Computed values

rev-vdW-DF2 run on the reaction Hf(N(CH3)2)4(NH)* + H* → Hf(N(CH3)2)3(NH)* + HN(CH3)2* on Hf/N-terminated HfN(100) (remark: a much lower path may exist) finished: d(Hf–N) at the transition state for the bond being cleaved = 3.35 Å, N-H bond length in the transition state (forming bond) = 1.42 Å, imaginary frequency of the transition state (magnitude, rigid slab) = 892 1/cm, Q_ads^TS (Bader, net) = -1.10 e, ΔE_ZPE‡ for the forward reaction = 0.01 eV